First-principles data

Within PET-OMat-S+D3(BJ) (machine-learned potential), HfSSe (Cm) is found to have an E<sub>f</sub> of -1.52 eV atom⁻¹.
Within PBEsol, a (11-20) slab of HgZnSSe (P3m1) (4.0 Å film) is found to have an average nearest-neighbor distance of 2.354 Å, a film thickness t from the outermost nuclear positions of 2.907 Å and a minimum nearest-neighbour distance of 2.237 Å.
A (11-20) slab of ordered Ga<sub>0.4</sub>Al<sub>0.6</sub>Sb (R3m) (6.6 Å film) was studied in PBE, where its average nearest-neighbor distance equals 2.689 Å, its film thickness t from the outermost nuclear positions equals 4.935 Å and its minimum nearest-neighbour distance equals 2.674 Å.
ordered Zr<sub>0.5</sub>Ti<sub>0.5</sub>O<sub>2</sub> (C2/m) was studied in PBEsol, where its volume equals 13.2 Å^3/atom.
Within r2SCAN, a (11-20) slab of 1H-CaAlSi (P-6m2) (16.8 Å film) is found to have a work function Φ of 4.24 eV.
Ge3C (P3m1) was studied in PBE (remark: doubtful: it includes the strain energy of another functional's geometry), where its E<sub>f</sub> equals 0.61 eV atom⁻¹.
Within PBEsol, a neutral Hg antisite on the Zn site (site 1 of 2) in ordered Hg<sub>0.25</sub>Zn<sub>0.75</sub>S (P-4m2) (under +1.2% of biaxial strain in the (001) plane (on the ordered crystal's own axes), 32-atom cell) is found to have an average outward displacement of the defect's nearest neighbors of 0.169 Å and a max. displacement of host atoms of 0.178 Å.
Mg<sub>4</sub>ZnCd<sub>3</sub>Te<sub>8</sub> (R3m) was studied in PET-OMat-S (machine-learned potential), where its volume equals 34.5 Å^3/atom.
Within PBE, a neutral Os-site vacancy in filled skutterudite EuOs<sub>4</sub>Sb<sub>12</sub> (34-atom cell) is found to have a net spin magnetic moment per cell of 13.02 Bohr magnetons and a largest local magnetic moment (spin contribution) of 6.822 Bohr magnetons.
Within MACE-MPA-0 (machine-learned potential), KNaBaSnO<sub>4</sub> (P-1) is found to have a K<sub>0</sub> of 43 GPa.
Ba substituting for Y in YScIn2N4 (R3m) (1 in 4) was studied in PBEsol, where its unit-cell edge length a equals 3.337 Å, its cell parameter along the c axis equals 32.32 Å, its avg. dopant–NN distance (6 neighbors) equals 2.550 Å and its atomic volume change ΔΩ/Ω<sub>0</sub> equals 2.744 %.
Substitutional Cu in wolfram (1 in 32) was studied in PBEsol, where its mean density of states in a window of roughly ±0.4 eV centred on E<sub>F</sub> equals 0.476 states/eV per atom.
A (11-20) slab of KHgAs (P6<sub>3</sub>/mmc) (6.8 Å film) was studied in PBEsol, where its surface energy γ equals 0.42 J/m^2.
BaSr<sub>2</sub>Ti<sub>3</sub>O<sub>9</sub> (P-3m1) was studied in PBE, where its unit-cell edge length a equals 5.609 Å and its cell parameter along the c axis equals 6.863 Å.
Hf3S2Se2Te2 (C2/m) was studied in PBE+D3(BJ), where its E<sub>f</sub> equals -1.26 eV atom⁻¹.
Within PBE+D3(BJ), a sheet of ordered SnS<sub>1.4</sub>Se<sub>0.6</sub> (Cm) (2 layers) is found to have a cleaving energy of 0.36 J/m^2.
HfGeTi<sub>2</sub>O<sub>8</sub> (P3) was studied in SevenNet-l3i5 (machine-learned potential), where its volume equals 25.0 Å^3/atom.
The (11-20) surface of ZnSiN2 (R3m) (9.2 Å film) was studied in PBEsol, where its surface energy γ equals 1.19 J/m^2.
The (100) surface of Pb6S5Se (C2/m) (12.6 Å film) was studied in PBEsol, where its surface energy γ equals 0.43 J/m^2.
Within LDA, GeSi4 (R3m) is found to have a calculated largest gap near E<sub>F</sub> of 0.424 eV and a calculated energy separation between the highest filled and lowest empty states of 0.424 eV. As measured, Si0.8Ge0.2 (alloy, amorphous) has an optical gap of 1.62 eV (film, hydrogenated (a-Si1-xGex:H), glow discharge).
Na<sub>3</sub>InCo<sub>2</sub>O<sub>6</sub> (C2/m) was studied in PBEsol, where its E<sub>f</sub> equals -1.44 eV atom⁻¹.
Within LDA, a neutral Bi-on-Te antisite (next to 4 Bi and 2 Sb) in a sheet of BiSbSe2Te (20-atom cell) is found to have a net spin magnetic moment per cell of 1 Bohr magnetons and a largest local magnetic moment (spin contribution) of 0.190 Bohr magnetons.
SnPb<sub>3</sub>Se<sub>4</sub> (Pm-3m) was studied in r2SCAN, where its calculated density equals 7.568 g/cc, its average nearest-neighbor distance equals 3.071 Å, its unit-cell edge length a equals 6.142 Å, its average bond length from Pb to its 6 closest atoms equals 3.071 Å and its average bond length from Sn to its 6 closest atoms equals 3.071 Å.
Within RPBE, a neutral Sn-on-Si antisite (next to 3 Si and 1 Sn) in SnSi2 (C2/m) (36-atom cell) is found to have a calculated largest gap near E<sub>F</sub> of 0.343 eV and a calculated energy separation between the highest filled and lowest empty states of 0.343 eV.
Within r2SCAN, MgInPO<sub>5</sub> (P2<sub>1</sub>/c) is found to have an electron effective mass m* of 0.47 m_e.
Within PBEsol, a Fe atom occupying a Co lattice site in cobalt monoselenide (P-3m1) (1 in 18) (remark: doubtful) is found to have a mean density of states in a window of roughly ±0.4 eV centred on E<sub>F</sub> of 0.929 states/eV per atom.
A neutral Se-site vacancy in rock-salt lead monoselenide (32-atom cell) was studied in PBE, where its average outward displacement of the defect's nearest neighbors equals -0.060 Å and its max. displacement of host atoms equals 0.060 Å.
Within EAM (force field), FePd5 (Cm) is found to have a K<sub>0</sub> of 191 GPa.
Within r2SCAN, a Cu atom occupying a Zn lattice site in alpha-PbO2-type zinc(II) fluoride (12.5% Cu) is found to have a unit-cell edge length a of 4.655 Å, a cell length b of 5.651 Å, a cell parameter along the c axis of 5.160 Å, an avg. dopant–NN distance (6 neighbors) of 2.028 Å and an atomic volume change ΔΩ/Ω<sub>0</sub> of -0.148 %.
The (100) surface of GaAl2SbAs2 (I-4m2) (8.4 Å film) was studied in HSE06@PBE, where its calculated direct gap E<sub>g</sub>,dir equals 1.691 eV.
Within PBE, Ta2NbGe4Si2 (C222) is found to have an E<sub>f</sub> of -0.33 eV atom⁻¹.
The (110) surface of B2 CoAl (Pm-3m) (6.0 Å film) was studied in r2SCAN, where its mean density of states in a window of roughly ±0.2 eV centred on E<sub>F</sub> equals 0.728 states/eV per atom.